First-principles data

We ran r2SCAN+rVV10, against HSE06's band edges on Ge on As's site in AsTeS2 in P1 and found that its trap depth of the deepest defect level, relative to the nearest band edge is 0.61 eV, its donor transition level below the conduction band minimum is 0.98 eV and its acceptor transition level of the dopant relative to the valence-band maximum is 0.61 eV. When Sr$_3$Ga$_3$Ge$_2$TaO$_{14}$ in #150 is calculated with HSE, the computed E$_{gap}$ is 5.37 eV. When ZrY$_2$SrN$_4$ in #65 is calculated with r²SCAN, the V/N is 14.6 Å³ per atom. We ran r²SCAN on SnBaLi$_2$Se$_4$ in #121 and found that its density ρ is 4.45 g/cm3, its energy relative to the most stable decomposition products is -34 meV per atom and its cohesion energy is 3.68 eV per atom.